crystal, functional, "shortest C-Ru distance (adsorbate C, surface Ru) [Å]", "shortest O-Ru distance (adsorbate O, surface Ru) [Å]", longest intra-adsorbate C-C bond length [Å], r(C–O) within the adsorbate [Å]
CH3CHC(O)CHCCHCHC_ads on ruthenium (0001), rev-vdW-DF2, 1.99, 2.07, 1.51, 1.33